{"formula": "TiZr2GeO8", "sg": "Imm2, no. 44", "case": "(010) facet, slab thickness = 9.9 Å", "xc": "DFT-HSE06", "surface energy [J/m2]": 0.78}
{"formula": "Mg5PdIn", "sg": "P4/mmm", "case": "Ag substituting for In, 1 in 4", "xc": "r2SCAN+SOC", "density of states within about 0.4 eV of the Fermi level [states/eV per atom]": 0.359}
{"formula": "ordered CdS0.25Se0.75", "sg": "Pm, no. 6", "case": "neutral sulfur self-interstitial, 32 atoms/cell", "xc": "B3LYP", "calculated widest gap near the Fermi level [eV]": 1.406, "calculated gap between filled and empty levels [eV]": 1.406}
{"formula": "MoV2", "sg": "I4/mmm, no. 139", "case": "(110) facet, slab thickness = 8.5 Å", "xc": "DFT-r2SCAN", "surface energy [J/m2]": 2.69}
{"formula": "TiNiAl2", "sg": "Cmcm", "xc": "DFT-r2SCAN", "lattice constant a [Å]": 3.964, "lattice constant b [Å]": 9.239, "lattice constant c [Å]": 6.257, "density [g/cm³]": 4.653, "mean distance to the nearest neighbour [Å]": 2.385, "shortest distance between two atoms [Å]": 2.358}
{"formula": "Co3Si", "sg": "Pm-3m, no. 221", "xc": "PBEsol+DMFT", "calculated band gap [eV]": 0.00, "measured": "Co3Si (phase not stated): band gap = 0 eV (metallic, no gap)"}
{"formula": "Zn3Mg2S4Te", "sg": "R3m, no. 160", "case": "(11-20) facet, slab thickness = 3.9 Å", "xc": "DFT-PBEsol", "electron affinity [eV]": 3.41}
{"formula": "SnAgCl3", "sg": "R-3, no. 148", "xc": "DFT-HSE06", "formation energy [eV/atom]": -0.83}
{"formula": "SnTi4Te8", "sg": "R-3m, no. 166", "case": "neutral interstitial nitrogen, 26 atoms/cell", "xc": "DFT-PBEsol", "remark": "doubtful", "net spin moment of the cell [μB]": 0.124, "largest spin moment on one atom [μB]": 0.156}
{"formula": "In3Al2P2As3", "sg": "Imm2", "case": "neutral As interstitial, 30-atom cell", "xc": "DFT-r2SCAN", "largest shift of a host atom [Å]": 1.290}
{"formula": "Zr2Ti4MoN7", "sg": "C2/m", "case": "(001) surface, 13.5 Å film", "xc": "DFT-PBEsol", "surface energy [J/m2]": 2.06}
{"formula": "AsTe2", "sg": "C2/m, no. 12", "case": "bromine replacing tellurium (3-fold site), sublattice concentration 1/24", "xc": "optB88-vdW", "remark": "doubtful: it includes the strain energy of another functional's geometry", "substitution energy [eV]": -0.90}
{"formula": "Nb3Hf3B4", "sg": "Amm2, no. 38", "xc": "DFT-r2SCAN", "mean distance from Hf to its 6 nearest neighbours [Å]": 2.541}
{"formula": "ferroelectric orthorhombic hafnia", "case": "(110) facet, slab thickness = 10.9 Å", "xc": "HISS", "calculated smallest direct gap [eV]": 6.006, "measured": "bulk HfO2 (phase not stated): smallest direct gap = 5.9 eV"}
{"formula": "perovskite LuGaO3", "sg": "Pnma", "case": "(100) surface, 8.3 Å film", "xc": "DFT-r2SCAN", "surface energy [J/m2]": 1.55}
{"formula": "RhPdCr6", "sg": "Pm-3, no. 200", "xc": "DFT-r2SCAN", "density [g/cm³]": 8.828, "mean distance to the nearest neighbour [Å]": 2.246, "mean distance from Rh to its 12 nearest neighbours [Å]": 2.541, "mean distance from Pd to its 12 nearest neighbours [Å]": 2.617}
{"formula": "NiZrGe2", "sg": "P4/nmm, no. 129", "case": "titanium replacing zirconium, sublattice concentration 1/8", "xc": "DFT-r2SCAN", "lattice constant a [Å]": 3.790, "lattice constant c [Å]": 8.893, "mean distance from the doped site to its 12 nearest neighbours [Å]": 2.852, "change in volume per atom [%]": -1.200}
{"formula": "ordered Ge0.5Si0.5O2", "sg": "Cm, no. 8", "case": "boron replacing germanium, 25% B substitution", "xc": "DFT (LDA)", "net spin moment of the cell [μB]": 1, "largest spin moment on one atom [μB]": 0.252}
{"formula": "AlHf2Ge4", "sg": "P-4m2, no. 115", "xc": "HISS", "bulk modulus [GPa]": 114}
{"formula": "copper metavanadate", "sg": "P-1, no. 2", "case": "(110) facet, slab thickness = 12.8 Å", "xc": "DFT-HSE06", "largest spin moment on one atom [μB]": 0.765}
{"formula": "Hf3B2Bi", "sg": "P63/mmc, no. 194", "case": "neutral bismuth vacancy, 36 atoms/cell", "xc": "TM", "density of states within about 0.4 eV of the Fermi level [states/eV per atom]": 0.404}
{"formula": "tetragonal dichromium boride", "case": "(100) facet, slab thickness = 5.1 Å", "xc": "DFT-r2SCAN", "remark": "doubtful", "work function [eV]": 3.73, "measured": "Cr2B (Fddd): work function = 2.46 eV (extrapolated to 0 K from linear high-temperature dependence)"}
{"formula": "Ga2Al3", "sg": "R-3m", "case": "(10-11) surface, 10.0 Å film", "xc": "DFT-r2SCAN", "surface energy [J/m2]": 0.75}
{"formula": "Al2In2N3P", "sg": "Pm, no. 6", "xc": "vdW-DF-cx", "calculated gap between filled and empty levels [eV]": 0.000}